DFT results

Q: What does r²SCAN+U give for TiFe3O6 [P1, No. 1]?
A: The formation energy is -2.14 eV per atom.